Calculated properties

TlBa2NbO6 in Fm-3m / HSE06 / calculated bandgap energy: 3.82 eV
Se2S10 in Pnnm / G0W0 with spin-orbit coupling / calculated bandgap energy: 3.42 eV
TbAu2Al2 in P4/nmm / r2SCAN (remark: 4f levels left out) / calculated bandgap energy: 0.00 eV
InAsO4 in Cmcm / r2SCANh / calculated bandgap energy: 3.32 eV